Calculations on Ti2NbMn2 in Cmcm with r2SCAN yield a field gradient Vzz (Nb) of -4.10 ×10²¹ V/m², a field gradient's asymmetry (Nb) of 0.07, a quadrupole coupling size (Nb) of 31.7 MHz and a highest NQR line (Nb) of 5.29 MHz.